Computed values

crystal  space group  case  method  remark  CBM depth below vacuum [eV]
Pb4BaSe5 (010) surface  Immm, No. 71  slab thickness = 6.2 Å  HSE06  -  2.7
Sc2S3 (scandium(III) sulfide)  P-3m1, No. 164  nanosheet, thickness 1 layer  HSE06+D3  -  4.7
AgIBr2  C2/m  (100) surface, 11.0 Å film  HSE06  -  4.9
CaZrO3 (calcium zirconate)  Cmcm, No. 63  (010) face, slab thickness = 5.2 Å  PBEsol  -  1.4
Hg3SSe2 (010) surface  Cc, No. 9  slab thickness = 12.8 Å  PBEsol  -  5.0
AuK2Cs3As2  -  (11-20)-oriented slab, ~9 Å thick, indexed on the ordered crystal's axes, outermost Au replaced by Ag  HISS+SOC  -  1.9
Ga3NP2  Imm2  (010) surface, 10.9 Å film  LDA  -  5.1
AuHS  Aem2  sheet, 2 layers  r2SCAN  -  2.6
HgCdTe2  P21/c, No. 14  nanosheet, N = 3 layers  GAM  -  4.3
In2MgPo4 (101) surface  I-42m, No. 121  slab thickness = 5.7 Å  HSE06  -  4.2
Zn2Sc2O5 (10-10) surface  P-3m1, No. 164  slab thickness = 5.5 Å  HISS  -  3.8
Mo3S2Se4  Cm, No. 8  nanosheet, thickness 1 layer  r2SCAN+D3(BJ)  doubtful  3.9
Ga6Te2Se3S  Cm, No. 8  nanosheet, thickness 1 layer  PBEsol+D3(BJ)  doubtful  3.6
PdTi2S6  P-1, No. 2  nanosheet, N = 2 layers  HSE06+D3  -  5.1
Bi5SbS3Te6  -  neutral S vacancy (V_S) (site 1 of 3) in a sheet, supercell of 30 atoms  r2SCAN  doubtful: the cells may differ in a second way, such as a distortion that only some of them made, so their differences needn't come from the stated change  4.1
ScSb5Se6Te3  Cm, No. 8  nanosheet, N = 2 layers  rVV10  doubtful  4.1